When CoNiP [P4/nmm] (+3% biaxial strain in the (100) plane, other dimensions held) is calculated with SCAN, the calculated band-gap energy is 0.00 eV.